First-principles data

r2SCAN on HSE06 geometries gives Ru on Hf's site in monoclinic HfO2 [P21/c] (charge -1, spin 1/2, about C1 symmetry) a net spin on all the Hf atoms of 0.01 electrons, a net spin on all the O atoms of 0.14 electrons and a net spin on all the Ru atoms of 0.84 electrons.